Simulation summary

Ta3MoCr8 (No. 156) / DFT (r2SCAN) / permittivity at 633 nm (ε1): 11 / permittivity at 633 nm (ε2): 38
LaZrCu2 (No. 123) / DFT (r2SCAN) / permittivity at 633 nm (ε1): -2.3 / permittivity at 633 nm (ε2): 15
Ca2Ni3ZnP4 (P-4m2) / DFT (r2SCAN) / permittivity at 633 nm (ε1): -1.1 / permittivity at 633 nm (ε2): 8.6
B2 ZrPt / DFT (r2SCAN) / permittivity at 633 nm (ε1): -12 / permittivity at 633 nm (ε2): 9.5
MnAu7 (No. 139) / DFT (r2SCAN) / permittivity at 633 nm (ε1): -11 / permittivity at 633 nm (ε2): 9.5
LaPtZnGe2 (No. 119) / DFT (r2SCAN) / permittivity at 633 nm (ε1): 2.0 / permittivity at 633 nm (ε2): 18
C15 YNi2 / DFT (r2SCAN) / permittivity at 633 nm (ε1): -6.9 / permittivity at 633 nm (ε2): 29
Mg3Pd2Au (No. 123) / DFT (r2SCAN) / permittivity at 633 nm (ε1): -12 / permittivity at 633 nm (ε2): 7.6
Rh2Al (No. 63) / DFT (r2SCAN) / permittivity at 633 nm (ε1): -10 / permittivity at 633 nm (ε2): 22
MnCrS4 (No. 10) / r2SCAN+rVV10 / permittivity at 633 nm (ε1): 7.2 / permittivity at 633 nm (ε2): 7.8
ZrAuIn2 (No. 123) / DFT (r2SCAN) / permittivity at 633 nm (ε1): 11 / permittivity at 633 nm (ε2): 24
PaAgSbN (No. 129) / DFT (r2SCAN) / permittivity at 633 nm (ε1): 9.8 / permittivity at 633 nm (ε2): 24